Calculated properties

compound & space group & case & functional & magnetic moment [μB per atom] \\
\hline
CoCu$_2$Al$_3$ & P3m1, #156 & (11$\bar{2}$0) face, d$_{slab}$ = 8.2 Å & r2SCAN+rVV10 & 0.22 \\